First-principles data

- cristobalite-type GeO2 (P41212, no. 92), (110) plane strained biaxially by +1.6%: PW91 calculated band gap 3.47 eV [expt.: unstrained GeO2 (rutile, P42/mnm): band gap 4.68 eV]
- Ni2AgSn (Fm-3m, no. 225), under uniaxial strain of +3% in the [111] direction: MS2 calculated band gap 0.00 eV